Simulation summary

| formula | system | method | remark | Al-C distance in the transition state (breaking bond) [Å] | magnitude of the transition state's imaginary frequency (rigid slab) [cm-1] | net Bader charge on the adsorbate in the transition state [e] | zero-point correction to the forward barrier [eV] |
|---|---|---|---|---|---|---|---|
| Al(C2H5)(CH3)* → Al(CH3)* + C2H5* step on Al-terminated D0₂₃ ZrAl3(110) | - | rev-vdW-DF2 | - | 2.54 | 67 | -0.65 | -0.01 |
| reaction Al(CH3)3* → Al(CH3)2* + CH3* on Al-terminated RuAl(100) precovered with 2.5 Me-amd per nm² | 1.61 nm² cell, Me-amd: N,N'-dimethylacetamidinate | rev-vdW-DF2 | the layer rearranges into a higher form than its reference, and a lower one may exist | 3.50 | 206 | -0.40 | -0.05 |